Compound & Space group & System & Method & Remark & Result \\
\hline
bare Pt(111) & - & surface Pt atom (bonded to 9 Pt, and to Mo of the adsorbate; level with the adsorbate-free surface's top heavy atom) beside the adsorbed product of the step MoO2Cl2 → MoOCl2* + O*, coverage 0.94 per nm² & r2SCAN on r2SCAN+rVV10 geometries & the program warned about the relaxation's electronic state; the product may have lower forms & Bader charge of Pt (ground state) -0.12 e; Bader charge of Pt (with the core hole, counting its charge) -0.05 e \\
one platinum atom on an unsupported, defect-free monolayer of GaS & - & where the atom settles on the sheet & r2SCAN+rVV10 & - & Bader charge of Pt -0.27 e; Hirshfeld moment of Pt 0.00 μB; net spin moment 0 μB; shortest Pt-S distance 2.27 Å; shortest Pt-Ga distance 2.30 Å \\
Pt adatom on a free-standing 1H-MoSe2 monolayer with a V_Se2 column vacancy (top and bottom Se of the same column missing) & - & where the atom settles on the sheet & r2SCAN+rVV10 & - & Bader charge of Pt -0.45 e; Hirshfeld moment of Pt 0.00 μB; net spin moment 0 μB; shortest Pt-Mo distance 2.62 Å \\
individual Pt atom on a free-standing 1H-MoS2 membrane with a hole of one Mo atom and the six S atoms bonded to it & - & where the atom settles on the sheet & r2SCAN+rVV10 & - & Bader charge of Pt -0.91 e; Hirshfeld moment of Pt 0.00 μB; net spin moment 0 μB; shortest Pt-Mo distance 2.90 Å \\
isolated platinum atom on a free-standing hexagonal BN monolayer with a single nitrogen vacancy & - & relaxed adsorption geometry, approach from above & r2SCAN+rVV10 & - & Bader charge of Pt -1.25 e; Hirshfeld moment of Pt 0.64 μB; net spin moment 1 μB; shortest Pt-B distance 2.00 Å \\
WSi2 & I4/mmm & Pt on W's site at the stacking fault on (110), with a shift of 1/4[1-11] & r2SCAN meta-GGA & - & Bader charge of Pt (on the site nearest the fault plane) -1.37 e; distance from Pt to its nearest atom (on the site nearest the fault plane) 2.449 Å; Bader charge of Pt (far from the fault) -1.21 e; distance from Pt to its nearest atom (far from the fault) 2.535 Å; relaxation volume (far from the fault) 3.0 Å³ \\
TiAlN2 (titanium aluminum nitride) & #141 & platinum-on-titanium substitution, chemically ordered alloy & r2SCAN meta-GGA & - & Bader charge of Pt 0.59 e; magnetic moment of Pt 0.0 μB; relaxation volume 5.2 Å³; shortest Pt-N distance 2.09 Å \\
TiSi2 (titanium silicide) & #70 & Pt substituting for Ti at the (001) stacking fault, R = 1/4[110], b < a < c setting & r2SCAN meta-GGA & - & Bader charge of Pt (on the site nearest the fault plane) -1.16 e; distance from Pt to its nearest atom (on the site nearest the fault plane) 2.593 Å; Bader charge of Pt (far from the fault) -1.16 e; distance from Pt to its nearest atom (far from the fault) 2.575 Å; relaxation volume (far from the fault) -1.2 Å³ \\